First-principles data

isolated Cd⁰–Os⁰ atom pair, best candidate found for the electronic ground state by scalar-relativistic r²SCAN → highest occupied orbital energy (0.9 Å apart) -5.20 eV, highest occupied orbital energy (1 Å apart) -5.20 eV, highest occupied orbital energy (1.1 Å apart) -5.23 eV, highest occupied orbital energy (1.2 Å apart) -4.57 eV, highest occupied orbital energy (1.3 Å apart) -4.52 eV, highest occupied orbital energy (1.4 Å apart) -4.60 eV
CH2CO/W(110) adsorption system by rev-vdW-DF2 → shortest bond from adsorbate C to surface W 2.10 Å, shortest bond from adsorbate O to surface W 2.08 Å, longest C-H bond length within the adsorbate 1.10 Å, C-C bond length within the adsorbate 1.42 Å, C-O bond length within the adsorbate 1.43 Å
Si, N_i defect, spin state with total moment 1 μB for defect charge 0 and 0 μB for defect charge -1, metastable form of the defect at charge -1 by DFT-HSE06 → transition level above valence band (0/-1) 1.04 eV, transition level below conduction band (0/-1) 0.10 eV
aqueous conversion of [Ni(C2H3O3)(H2O)4]⁺ (octahedral, triplet, ligand bound by 1 alcohol OH and 1 carboxyl O, protonated at coordinated alcohol O) to [Ni(C2H3O3)(H2O)5]⁺ (octahedral, triplet, ligand bound by 1 carboxyl O, protonated at alcohol O), balanced by liquid water; ligand, in any protonation state: glycolate by LC-ωPBE-D3(BJ)/SMD//B3LYP-D4 with no outer waters (remark: not checked against measurements) → standard Gibbs energy change at 25 °C 5.1 kJ/mol
Ru (space group P63/mmc), relaxed shear on the (0001) plane in the [1-100] direction at a fixed hydrostatic pressure of −2 GPa, stress and strain measured from equilibrium at that pressure by RPBE → true shear stress (at 17.5% shear strain) 8.39 GPa
α-quartz SiO2 (space group P3221), C on O's site next to interstitial Na, charge -1, C1 symmetry by HSE06 at r²SCAN's lattice → mean distance from C to 3 Si neighbours (for the defect's C) 1.748 Å
hydroxylated α-Al2O3(0001), with 15.3 bridging OH per nm², band of the bend of OH bonded to two Al (the 3rd highest in wavenumber of 4 such; 4 modes per cell) at the reacting site after the step O-H* + O-MoF5* → (O)2MoF4* + HF (earlier: MoF6 binds at O-H and loses F as HF), 1.4 nm² cell by DFT-PBEsol (remark: such values missed their lab check in r2SCAN+rVV10; the product may have lower forms) → harmonic wavenumber (intensity-weighted mean) 802 cm-1
dissociative attachment process e + Zr(O)H → O⁻ + ZrH in the gas phase by r²SCAN-D4//ωB97X-D3(BJ) (remark: not checked against measurements; a ground state's spin is unsure) → thermochemical threshold energy at 0 K 6.38 eV
Au6 cluster on Mo(110), before reaction with the surface by DFT-PBEsol (remark: the same calculation in r2SCAN+rVV10 missed its lab check) → energy of the heaped or upright form less the flat-lying form 0.98 eV
amorphous-phase InGaZnO4, Ga atom (with a share of the trapped electrons; neighbours O at 1.86, 1.89 and 1.91 Å; nearest metal Ga at 2.71 Å; 1.53 Å from the defect) at an O vacancy (charge 0; the missing O was bonded to 1 In, 2 Ga and 1 Zn; nearest metals Ga at 1.5 Å, Ga at 1.7 Å, Zn at 2.2 Å, In at 2.4 Å and Ga at 3.5 Å) by DFT-r2SCAN (remark: not checked against measurements; a learned potential made the glass; with the core hole its sign may differ) → initial-state Ga 1s binding-energy shift (relative to its element's mean in the defect-free film) 0.07 eV, initial-state Ga 1s binding-energy shift (relative to the same atom without the defect) 0.25 eV
gas-phase dissociative electron attachment e⁻ + Rh(acac)(chd) → Rh(chd)⁻ + acac, acac: acetylacetonato, chd: 1,3-cyclohexadiene by ωB97M-V//ωB97X-D3(BJ) (remark: not checked against measurements) → thermochemical threshold energy at 0 K 4.12 eV
Cu (111), bare, reaction pyrrole → C4H4N* + H* (by C-H scission), 0.88 nm² surface unit cell by r²SCAN+rVV10 → C-H distance at the transition state (a bond that the reaction breaks) 1.64 Å, lower bound on the transition state's imaginary frequency 1145 cm-1
Si (Fd-3m) substitutionally doped with 1.5×10²¹ cm⁻³ Al (3.12 at.%), periodically doped with neutral impurities, r2SCAN cell parameters from before doping, excluding SOC by TASK on r²SCAN geometries (remark: the same calculation in HSE06 missed its lab check) → theoretical change in the band gap (undoped host with as many holes in jellium) 0.034 eV, optical effective mass (undoped host with as many holes in jellium) 0.363 m_e, unscreened plasma energy (undoped host with as many holes in jellium) 2.42 eV
bare (111)-oriented gold surface, ordered monolayer of the phosphonic acid C4H11O3P (R-PO(OH)2 → RPO3H* + ½ H2, R = butyl), 3.43 molecules/nm², 1 per cell by r²SCAN+rVV10 on rev-vdW-DF2 geometries (remark: not checked against measurements; without the herringbone reconstruction) → reaction energy per molecule (from the uncoated surface and the gas, negative if favourable) -0.81 eV, work function of the uncoated surface 5.26 eV
a-InGaZnO (In:Ga:Zn = 1:3:6) with one O atom replaced by Cl, site average by DFT-HSE06 (remark: a learned potential made the glass; not checked against measurements) → reaction energy of filling the O vacancy (negative if favourable) (from ½Cl2, charge 0 when empty and +1 when filled, Fermi level at the conduction band minimum) -1.68 eV, reaction energy of filling the O vacancy (negative if favourable) (from ½Cl2, charge +2 when empty and +1 when filled, Fermi level at the conduction band minimum) -2.23 eV
dipolar dissociation (DD) channel e⁻ + NbOBr3 → Br⁻ + [NbOBr2]⁺ + e⁻ (gas phase) by r²SCAN-D4//ωB97X-D3(BJ) (remark: not checked against measurements) → thermochemical threshold energy at 0 K 8.98 eV
m-ZrO2(-111) surface hydroxylated with 4.5 bridge-bonded OH per nm², reaction OH* + EtSH → SEt* + H2O (surface group's replacement), surface cell area 1.33 nm² by r²SCAN+rVV10 → zero-point correction to the adsorption energy before reaction 0.05 eV
Pt (space group Fm-3m), yttrium replacing platinum at the intrinsic stacking fault on the (111) plane by DFT-r2SCAN (remark: not checked against measurements) → segregation energy (on the site nearest the fault plane, negative if bound) -0.278 eV
t-HfO2 (space group P42/nmc) co-doped with 6.25% Al and 6.25% Sc on cation sites plus 3.12% compensating V_O per O site, σ = 0, single SQS configuration, Hf28Al2Sc2O62 by r²SCAN+rVV10 (remark: not checked against measurements; the tetragonal cell is distorted, and is tetragonal only on average) → shortest edge of the pseudocubic cell 5.043 Å, middle edge of the pseudocubic cell 5.061 Å, longest edge of the pseudocubic cell 5.129 Å
surface reaction CH2OH(a) → CH2(a) + OH(a) on Si-terminated MnP-structured RhSi(011) (axes b < a < c) by harmonic transition-state theory on r²SCAN+rVV10//rev-vdW-DF2 (remark: the same calculation in rev-vdW-DF2 missed its lab check on barriers) → log10 of the forward rate constant in s⁻¹ (200 °C) 8.3, log10 of the forward rate constant in s⁻¹ (300 °C) 9.0, log10 of the forward rate constant in s⁻¹ (400 °C) 9.4, log10 of the backward rate constant in s⁻¹ (300 °C, per site at unit coverages) -2.6
surface reaction PFO_ads → PO_ads + F_ads on single-crystal Rh(111) by RPBE//rev-vdW-DF2 → activation barrier from the adsorbed reactant 0.83 eV
CuPd (space group Pm-3m), slip on (110) with slip vector [001] by RPBE on r²SCAN geometries (remark: not checked against measurements) → unstable stacking fault energy (relaxed only along the normal) 833 mJ/m²
GaAs, Co_Ga defect by r²SCAN with HSE06 band edges (remark: spin-orbit coupling matters here, and is left out; less sure for a partly filled d or f shell; this method missed its lab check) → transition level above valence band (0/-1) 0.19 eV, transition level below conduction band (0/-1) 1.17 eV; vs measured: GaAs (F-43m): defect level above the valence band 0.16 eV (for Co, acceptor), defect level above the valence band 0.14 eV (for Co, acceptor, optical ionization energy, infrared photoionization absorption)
SiMe3(OH) adsorbed on bare TiN(100), coverage 0.86 per nm², intact by vdW-DF2 (remark: the same calculation in r2SCAN+rVV10 missed its lab check) → adsorption energy (negative if bound) -0.84 eV
the gas-phase dissociative electron attachment e⁻ + AsO2I → AsOI + O⁻ by PBE0-D3(BJ)//ωB97X-D3(BJ) (remark: not checked against measurements) → thermochemical threshold energy at 0 K 1.55 eV
amorphous Si2N2O, reaction Si-O + H2O → Si-OH + H-O of one molecule with one Si-O bond, at one 1.63 Å bond picked for a low transition state, with the attacked Si bonded to 3 O and 1 N, and the leaving O to 2 Si at an angle of 122° to the bond by r²SCAN+rVV10 (remark: not checked against measurements; a learned potential made the glass) → energy of the molecule beside the bond before it reacts (relative to the free gas and the empty glass) -0.70 eV
gaseous [(AlI3)2]⁺, doublet, rearranged, cation of: aluminium triiodide dimer by ωB97X-D3(BJ) → Al-Al distance 3.201 Å, shortest Al-I distance 2.398 Å
aqueous cleavage of the Si-O bond of Si(OH)2-O in the ring Si(OH)2O(SiH2O)4 (a cluster model of SiO2) by HF, extra explicit waters: 3, etchant: 1 M, mechanism: associative by PBE0-D3(BJ)/SMD//B3LYP-D4 (remark: this method missed its lab check) → Gibbs energy of the reactant complex relative to the separated reactants (25 °C) 8.9 kJ/mol, Gibbs energy of the first transition state relative to the separated reactants (Si-F forms and H transfer, 25 °C) 50.8 kJ/mol, Gibbs energy of the intermediate relative to the separated reactants (adduct, 25 °C) 37.6 kJ/mol, Gibbs energy of the second transition state relative to the separated reactants (Si-O breaks and H transfer, 25 °C) 42.4 kJ/mol, Gibbs energy of the product complex relative to the separated reactants (25 °C) 8.9 kJ/mol
gaseous RuF2Cl2⁺, doublet, cation of: dichlorodifluororuthenium by ωB97X-D3(BJ) → Ru-F distance (center to ligand) 1.758 Å, Ru-Cl distance (center to ligand) 2.113 Å, Cl-Ru-Cl angle 98 degrees, smallest Cl-Ru-F angle 106 degrees, largest Cl-Ru-F angle 107 degrees, F-Ru-F angle 129 degrees
ZnSe, Na_i defect by DFT-HSE06 (remark: a lower state may be missing; this method missed its lab check) → highest stable charge 1 e, lowest stable charge 0.00 e
AlN (wurtzite), Ca content 16.7% and Si content 16.7% of cation sites, (0001) film, equibiaxial strain +3%, one SQS realization, cell contents Al32Ca8Si8N48 by r²SCAN+rVV10 (remark: not checked against measurements) → static permittivity perpendicular to c (at fixed strain) 10.14, static permittivity along c (at fixed strain) 10.72
a-TiO2 with an OH site density of 4.1 sites/nm², MoCl5 adsorbed on a full inhibitor layer of 3-hexyne (bound by hexyne + H* → C6H11*; 2.7 per nm²), 1.46 nm² surface unit cell by r²SCAN+rVV10 (remark: not checked against measurements; one patch of a glass that a learned potential made) → molecular adsorption energy (negative if bound) -0.99 eV